SnSe2, neutral Se vacancy in a sheet, 36-atom cell / PBE+D3(BJ) (remark: doubtful) / net spin moment of the cell 0.397 μB / largest spin moment on one atom 0.028 μB
WSeTe, neutral W vacancy (V_{W}) in a sheet, supercell of 36 atoms / PBE (remark: doubtful: the moment doesn't fit the electron count, so bands are partly filled on this k-mesh) / net spin moment of the cell 2.454 μB / largest spin moment on one atom 0.161 μB
In2Al2PAs3 (R3m), Ge substituting for Al (site 2 of 2), 1 in 8 / PBE+D3(BJ) (remark: doubtful) / net spin moment of the cell 0.003 μB / largest spin moment on one atom 0.001 μB
SnSi3O8 (C2), In substituting for Si (site 2 of 2), 1 in 6 / PBE+D3 / net spin moment of the cell 1 μB / largest spin moment on one atom 0.096 μB
LiCl (#166), Cd replacing Li (Cd_{Li}), +1% biaxial strain in the (111) plane, 1/16 doping / PBEsol / net spin moment of the cell 1 μB / largest spin moment on one atom 0.261 μB
Li2CrF6 (P42/mnm), Fe substituting for Cr, 1 in 4 / PBEsol / net spin moment of the cell 10 μB / largest spin moment on one atom 3.307 μB
Li2TaNbO6 (R3), Re substituting for Ta, 1 in 4 / PBEsol / net spin moment of the cell 1.999 μB
PbFCl-type LaOCl, Te replacing Cl (Te_{Cl}), 1/8 substitution / PBE / net spin moment of the cell 0.999 μB / largest spin moment on one atom 0.375 μB
Al2NP (#8), Ge replacing P (Ge_{P}), -2.25% biaxial strain in the (10-10) plane (indexed on the ordered cell), 1 in 8 / PBE+D3(BJ) (remark: doubtful) / net spin moment of the cell 0.475 μB / largest spin moment on one atom 0.179 μB
BaSr2Hf3O9 (#123), neutral Sr vacancy (V_{Sr}), supercell of 30 atoms / PBEsol (remark: doubtful: the moment doesn't fit the electron count, so bands are partly filled on this k-mesh) / net spin moment of the cell 1.105 μB / largest spin moment on one atom 0.083 μB
PI3 (#148), neutral I vacancy (V_{I}), supercell of 32 atoms / r2SCAN+rVV10 / net spin moment of the cell 1 μB / largest spin moment on one atom 0.352 μB
InGaS2 (#160), neutral In vacancy (V_{In}), supercell of 28 atoms / PBE+D3(BJ) (remark: doubtful: the moment doesn't fit the electron count, so bands are partly filled on this k-mesh) / net spin moment of the cell 0.554 μB / largest spin moment on one atom 0.093 μB
WMoO6 (#103), neutral O vacancy (V_{O}) (next to 1 W), supercell of 32 atoms / PBE (remark: doubtful: the moment doesn't fit the electron count, so bands are partly filled on this k-mesh) / net spin moment of the cell 1.003 μB / largest spin moment on one atom 0.094 μB
β-Mn2V2O7 (#12), neutral O vacancy (Vac_{O}) (2-fold site), supercell of 33 atoms / PBE (remark: not the ground state) / net spin moment of the cell 32 μB / largest spin moment on one atom 3.769 μB
Li2CaSiO4 (#121), neutral Ca-on-Li antisite (Ca_{Li}), supercell of 32 atoms / PBEsol / net spin moment of the cell 0.925 μB / largest spin moment on one atom 0.166 μB
NiAs-type MnSe, Ag replacing Mn (Ag_{Mn}), 1/18 substitution / PBE (remark: doubtful: the moment doesn't fit the electron count, so bands are partly filled on this k-mesh) / net spin moment of the cell 4.754 μB / largest spin moment on one atom 4.092 μB
Al2AsPO8 (#82), Cd replacing Al (Cd_{Al}), 1/4 substitution / PBEsol / net spin moment of the cell 1 μB / largest spin moment on one atom 0.154 μB
In2SeS (P-6m2), Si substituting for In (next to 1 In and 3 Se), under +0.8% of biaxial strain in the (0001) plane, 25% Si / PBEsol (remark: doubtful) / net spin moment of the cell 0.266 μB / largest spin moment on one atom 0.066 μB
wurtzite CdS (P63mc), As substituting for S, 1 in 18 / PBE+D3(BJ) / net spin moment of the cell 0.998 μB / largest spin moment on one atom 0.225 μB
KMgAs (#59), Bi replacing Mg (Bi_{Mg}), -3% biaxial strain in the (100) plane (indexed on the ordered cell), 1 in 8 / mBJ / net spin moment of the cell 1 μB / largest spin moment on one atom 0.313 μB
Cu2InGaO4 (#164), Pb replacing Ga (Pb_{Ga}), 1/4 substitution / PBE (remark: doubtful) / net spin moment of the cell 0.124 μB / largest spin moment on one atom 0.023 μB
Ga3AlP2As2 (#1), Pb replacing Al (Pb_{Al}), 1/4 substitution / PBE (remark: doubtful: the moment doesn't fit the electron count, so bands are partly filled on this k-mesh) / net spin moment of the cell 0.555 μB / largest spin moment on one atom 0.052 μB
HInO2 (#31), neutral H vacancy (V_{H}), supercell of 32 atoms / PBE / net spin moment of the cell 1 μB / largest spin moment on one atom 0.492 μB
In7GaN8 (P3m1), neutral In vacancy (site 5 of 7), 48-atom cell / PBEsol / net spin moment of the cell 3.016 μB / largest spin moment on one atom 0.488 μB